Simulation summary

At the DFT-r2SCAN level, monoclinic CoTi2Sb (P21/m, no. 11) shows a mean separation ⟨d⟩ between titanium and its 2 closest neighbors of 2.461 angstrom.